crystal; space group; system; functional; remark; result
trigonal CaAu2AgZn2; P-3m1, No. 164; -; HSE03; -; density of states within about 0.2 eV of the Fermi level 0.317 states/eV per atom
trigonal TiMo2Se6; P3m1, No. 156; (0001) plane strained biaxially by -0.5%; GFN1-xTB (tight binding); doubtful: it relaxed to a cell whose proportions differ from the given one's by over 8%; "density of states within about 0.2 eV of the Fermi level 0.488 states/eV per atom; energy relative to the unstrained cell 0.327 meV/atom; mean in-plane stress, positive in tension -0.699 GPa"
orthorhombic TiMo2Ru; Immm, No. 71; keeping the TiV2Ru lattice; SOGGA; -; "density of states within about 0.2 eV of the Fermi level 0.599 states/eV per atom; mean Fermi velocity 6.115 10⁵ m/s"
trigonal Ta5ZrCN2; P3m1, No. 156; -; HSE06; -; density of states within about 0.2 eV of the Fermi level 0.330 states/eV per atom
antiperovskite Co3InN; -; keeping the Co3PdN lattice; vdW-DF-cx; -; "density of states within about 0.2 eV of the Fermi level 0.726 states/eV per atom; spin polarisation near the Fermi level -30.46 %; largest spin moment on one atom 0.792 μB"
tetragonal RuRhAu2; I-4m2, No. 119; -; HSE12s; -; "density of states within about 0.2 eV of the Fermi level 0.681 states/eV per atom; mean Fermi velocity 3.561 10⁵ m/s"
D019 titanium trialuminide; -; -; HSE06; -; density of states within about 0.2 eV of the Fermi level 0.411 states/eV per atom
Sc2PN; P4/mmm; at 4.5 GPa; MS-PBEl; -; density of states within about 0.2 eV of the Fermi level 0.063 states/eV per atom
trigonal SnPtS2Te2; P3m1, No. 156; (0001) plane strained biaxially by +1%; SCAN; -; density of states within about 0.2 eV of the Fermi level 0.277 states/eV per atom
cubic HfMoZn4; F-43m, No. 216; -; HSE12; -; density of states within about 0.2 eV of the Fermi level 0.309 states/eV per atom
orthorhombic W2IrPt; Cmmm, No. 65; -; HSE06; -; density of states within about 0.2 eV of the Fermi level 0.394 states/eV per atom
hexagonal HfNbN2; P6_3/mmc, No. 194; -; HSE06; doubtful; density of states within about 0.2 eV of the Fermi level 0.435 states/eV per atom
tetragonal CaYS2; P4/mmm, No. 123; -; LDA; -; "density of states within about 0.2 eV of the Fermi level 0.274 states/eV per atom; mean Fermi velocity 8.273 10⁵ m/s; shear modulus (Hill average) 56.74 GPa; Young's modulus (Hill average) 140.7 GPa; elastic constant C11 159.1 GPa; elastic constant C12 87.58 GPa"
tetragonal PtCdAgZn; P4mm, No. 99; -; PBEsol; -; "density of states within about 0.2 eV of the Fermi level 0.311 states/eV per atom; shear modulus (Hill average) 30.46 GPa; Young's modulus (Hill average) 83.94 GPa; elastic constant C11 167.7 GPa; elastic constant C12 79.28 GPa; elastic constant C13 104.6 GPa"
orthorhombic Hf2RuSi2; Immm, No. 71; -; r2SCAN+rVV10; -; density of states within about 0.2 eV of the Fermi level 0.447 states/eV per atom
α-elemental tin; Fd-3m, No. 227; (001) plane strained biaxially by +4.5%; WC; -; density of states within about 0.2 eV of the Fermi level 0.129 states/eV per atom